crystal  space group  system  method  remark  result  measured
InSe  Pnnm  (010) surface, 5.6 Å film  PW91  doubtful: it includes the strain energy of another functional's geometry  γ_surf 0.5 J m⁻²  -
ScTaGe2Te2  P4mm  Bi substituting for Ge, 1 in 8  GGA-PBEsol  -  DOS within ~0.4 eV of E_F 0.334 states/eV per atom  -
GaS  #160  atomically thin sheet, 4 layers  HSE06@PBE  -  electron affinity χ 3.7 eV  -
GeSc2SeTe3  Imm2  (100) surface, 8.7 Å film  r²SCAN  -  E_vac − E_VBM 4.8 eV  -
ordered In₀.₅Al₁.₅O₃  #146  N-for-O substitution (NO) (4-fold site), 16.7% N  r²SCAN  -  total spin moment per cell 1 μB; highest spin magnetic moment among all atomic sites 0.559 μB  -
CsCl-type MnRh  -  -  GGA-PBEsol  -  total magnetic moment per atom 2.0 Bohr magnetons per atom  -
Co₂Cu(001)  #12  11.3 Å film  GGA-PBE  -  total magnetic moment per atom 1.1 Bohr magnetons per atom  -
Pb₃C₂Ge(112̄0)  #156  6.0 Å film  GGA-PBE  -  DOS within ~0.2 eV of E_F 0.257 states/eV per atom  -
Ga₂AlP₂Sb  #156  -  GGA-PBE  -  volume per atom 24 Å³/atom  -
Ga₂S₂Te  #109  neutral S vacancy (VS), 40-atom cell  r²SCAN  -  average outward movement of the atoms coordinating the defect site 0.043 Å; maximum change in position of a host atom 1.048 Å  -
ordered Ta₀.₅Nb₀.₅  #65  -  r²SCAN  -  calculated band-gap energy 0.0 eV  -
MgCd₄Se₃Te₂  #160  -  MACE-MPA-0+D3(BJ) (machine-learned potential)  -  volume per atom 31 Å³/atom  -
HfZrTa₂O₈  #6  neutral Ta vacancy (VTa) (site 1 of 2), 24-atom cell, from the pure elements  GGA-PBEsol  -  ΔE_f 2.6 eV  -
Zr₂NiP  #11  -  MACE-MPA-0 (machine-learned potential)  -  volume per atom 17 Å³/atom  -
delafossite CuInO2  R-3m  (11-20) surface, 6.7 Å film  HSE  -  calculated band-gap energy 1.4 eV  -
In4ScAlN6  Cm  -  MACE-MPA-0 (machine-learned potential)  -  formation energy per atom -0.5 eV per atom  -
SrC₂-II  #15  neutral C vacancy (VC), 24-atom cell  HSE06@PBE  doubtful  calculated maximum bandgap in the neighbourhood of the Fermi energy 1.223 eV  -
α-PbO2-type SnO2  Pbcn  neutral O vacancy, 48-atom cell, O-rich  MACE-MPA-0 (machine-learned potential)  -  ΔE_f 4.1 eV  -
BiSbTe3  P2/m  sheet, 1 layer  MACE-MPA-0 (machine-learned potential)  doubtful: it includes the strain energy of another functional's geometry  formation energy per atom -0.2 eV per atom  -
GeSSe  P3m1  sheet, 3 layers  PET-OMat-S+D3(BJ) (machine-learned potential)  -  energy of cleavage 0.3 J m⁻²  -
ordered Zr₀.₅Ti₀.₅W₆  #65  -  PW91  doubtful: it includes the strain energy of another functional's geometry  formation energy per atom 0.0 eV per atom  -
SnPtS₄  #12  -  PBE0@PBE  -  calculated minimum direct band gap 2.649 eV  -
ordered In₀.₁₂₅Ga₀.₈₇₅Se  #6  Cl-for-Se substitution (ClSe) (site 8 of 8), 12.5% Cl  PBE+D3(BJ)  -  lattice parameter a 6.623 Å; b-axis lattice constant 3.796 Å; cell length c 15.98 Å; average nearest-neighbor distance at the 3-coordinate dopant site 2.791 Å; relative change in volume per atom -0.020 %  -
4H-SiC  -  Al-for-Si substitution (AlSi) (site 1 of 2), 1 in 16  r²SCAN  -  ΔE_sub 1.7 eV  -
As₂Se₃  #12  atomically thin sheet, 4 layers  rev-vdW-DF2  -  E_vac − E_VBM 5.2 eV  -
CsTlClI(110)  #99  13.7 Å film  DFT-LDA  -  E_vac − E_VBM 5.2 eV  -
GeSiO4  C2221  F substituting for O (site 2 of 2), 1 in 16  RPBE  doubtful: it includes the strain energy of another functional's geometry  ΔE_sub 0.6 eV  -
wurtzite GaAs  -  Pb-for-Ga substitution (PbGa), 1 in 24  GGA-PBE  doubtful  total spin moment per cell 0.000 μB; highest spin magnetic moment among all atomic sites 0.000 μB  -
α-PbO2-type GeO₂(001)  -  9.7 Å film  PBE0@PBE  -  calculated minimum direct band gap 4.740 eV  bulk GeO2 (rutile, P42/mnm): band gap = 4.68 eV
Cd₃S₂Te  #119  -  MACE-MPA-0 (machine-learned potential)  -  highest phonon frequency at q = 0 for the cell used in the calculation 255.8 cm^-1  -
BaB6  R-3m  neutral B vacancy, under +3% of biaxial strain in the (111) plane, 28-atom cell  B3LYP  -  calculated occupied-unoccupied gap 0.000 eV  -
ThBiSe(101)  #129  11.6 Å film  r²SCAN  -  γ_surf 0.5 J m⁻²  -